Simulation summary

At the OFR2 level, monoclinic VB2F8 (space group No. 12) (remark: doubtful: it includes the strain energy of another functional's geometry) shows a formation energy from the elements of -2.67 eV/atom.
At the vdW-DF level, rhombohedral Au3NbSe3Te (space group No. 160) shows a formation energy from the elements of -0.21 eV/atom.
According to HSE, Zr4Ti2MoBi (space group Amm2) has a formation energy from the elements of -0.06 eV/atom.
At the GGA-PBEsol level, hexagonal ScPd6Sn2 (space group No. 189) shows a formation energy from the elements of -0.63 eV/atom.
At the rSCAN level, hexagonal CuS (space group No. 194) (remark: doubtful: it includes the strain energy of another functional's geometry) shows a formation energy from the elements of -0.13 eV/atom. In experiments on CuS (covellite, P63/mmc), the formation enthalpy is -53.1 kJ/mol (298.15 K).
According to PET-OMat-S (machine-learned potential), trigonal RbMgCrI6 (space group No. 149) has a formation energy from the elements of -0.99 eV/atom.
According to MACE-MPA-0 (machine-learned potential), rhombohedral CsSmO2 (space group No. 166) has a formation energy from the elements of -2.69 eV/atom.
At the r²SCAN level, trigonal Cd2HgSe2Te (space group No. 156) shows a formation energy from the elements of -0.53 eV/atom.
According to SevenNet-l3i5 (machine-learned potential), cubic MgZrNi4 (space group No. 216) has a formation energy from the elements of -0.41 eV/atom.
According to r²SCAN, Ag2InBS4 (space group I-4) has a formation energy from the elements of -0.46 eV/atom.
At the SCAN+rVV10 level, Sr2CdZnO2S2 (space group P3m1) shows a formation energy from the elements of -2.02 eV/atom.
At the SCAN level, W4Pd (space group Fmmm) (remark: doubtful: it includes the strain energy of another functional's geometry) shows a formation energy from the elements of 0.08 eV/atom.
According to RPA@r2SCAN, PbTiH4 (space group R-3m) (remark: doubtful: it includes the strain energy of another functional's geometry) has a formation energy from the elements of 0.16 eV/atom.
According to GGA-PBEsol, Nb5Au3 (space group P4/mmm) has a formation energy from the elements of -0.15 eV/atom.
According to LDA, tetragonal MgZnGaAl2 (space group No. 107) (remark: doubtful: it includes the strain energy of another functional's geometry) has a formation energy from the elements of -0.05 eV/atom.
According to AM05, orthorhombic C2Si3 (space group No. 74) (remark: doubtful: it includes the strain energy of another functional's geometry) has a formation energy from the elements of 0.39 eV/atom.
According to GGA-PBEsol, tetragonal MoRh8 (space group No. 139) has a formation energy from the elements of -0.13 eV/atom.
At the GGA-PBEsol level, MnFe (space group P-6m2) (P-6m2 order with 56% unlike pairs) shows a formation energy from the elements of 0.04 eV/atom.
According to PBEsol+D3(BJ), rhombohedral H4SnNCl3 (space group No. 146) (remark: doubtful: it relaxed to a cell whose proportions differ from the given one's by over 8%) has a formation energy from the elements of -1.04 eV/atom.
According to PBE+U, Er3Gd2Sn2P (space group Amm2) has a formation energy from the elements of -0.78 eV/atom.
According to mBEEF, orthorhombic CaAu2GeS2Se2 (space group No. 18) (remark: doubtful: it includes the strain energy of another functional's geometry) has a formation energy from the elements of -0.72 eV/atom.
According to r²SCAN, hexagonal Fe2GaC (space group No. 187) has a formation energy from the elements of 0.10 eV/atom.
According to r²SCAN, tetragonal Sc5Ag4Al (space group No. 123) has a formation energy from the elements of -0.33 eV/atom.
At the MACE-MPA-0+D3(BJ) (machine-learned potential) level, CuReO4 (space group I41cd) shows a formation energy from the elements of -1.45 eV/atom.
According to r²SCAN, rhombohedral Mg2Mn2S3Se (space group No. 166) (remark: not the ground state) has a formation energy from the elements of -1.32 eV/atom.
At the HSE level, tetragonal MoRu4Al3 (space group No. 123) shows a formation energy from the elements of -0.77 eV/atom.
According to GGA-PBEsol, orthorhombic ScNbO4 (space group No. 65) has a formation energy from the elements of -3.14 eV/atom.
According to GGA-PBEsol, monoclinic Mn2Co3Pt4Ni3 (space group No. 10) has a formation energy from the elements of -0.04 eV/atom.
At the LDA level, tetragonal MnGe4S5 (space group No. 79) (remark: not the ground state; doubtful: it includes the strain energy of another functional's geometry) shows a formation energy from the elements of -0.34 eV/atom.
At the OFR2 level, orthorhombic Ba2SnP2 (space group No. 71) (remark: doubtful: it includes the strain energy of another functional's geometry) shows a formation energy from the elements of -0.89 eV/atom.
At the r²SCAN level, tetragonal ordered Cd0.25Hg0.75Te (space group No. 121) shows a formation energy from the elements of -0.29 eV/atom.
According to GGA-PBEsol, trigonal RbLiIrF6 (space group No. 149) has a formation energy from the elements of -2.16 eV/atom.